## NbRuIr2 in P4/mmm
DFT (LDA) results
density of states within about 0.4 eV of the Fermi level: 0.698 states/eV per atom

## A15 Mo3Al in Pm-3n, Ge substituting for Mo, 1 in 24
r²SCAN+D3(BJ)-ATM results
density of states within about 0.4 eV of the Fermi level: 0.474 states/eV per atom

## Y2Ni3ZnGa4 in P-4m2, #115
DFT (LDA) results
density of states within about 0.4 eV of the Fermi level: 0.626 states/eV per atom

## ScZnIn in P31m, #157, point defect Mg_Zn (next to 3 In and 6 Sc), 1 of 9 replaced
DFT-r2SCAN results
density of states within about 0.4 eV of the Fermi level: 0.596 states/eV per atom

## ZrMo2N3 in P63/mcm, #193, neutral point defect V_N, 36 atoms/cell
DFT-r2SCAN results
density of states within about 0.4 eV of the Fermi level: 0.455 states/eV per atom

## Sr3Ga2Al2 in C2/m, #12
r²SCAN+rVV10 results
density of states within about 0.4 eV of the Fermi level: 0.539 states/eV per atom

## Sr2LaMn2O7 in I4mm, #107, neutral point defect V_O (site 2 of 5), 48 atoms/cell
DFT-r2SCAN results
density of states within about 0.4 eV of the Fermi level: 0.098 states/eV per atom
spin polarisation near the Fermi level: 99.84 %
net spin moment of the cell: 30 μB
largest spin moment on one atom: 3.449 μB

## Ir2PtCuAl8 in P422, #89, neutral point defect V_Ir (next to 8 Al and 2 Pt), 24 atoms/cell
SCAN results
density of states within about 0.4 eV of the Fermi level: 0.382 states/eV per atom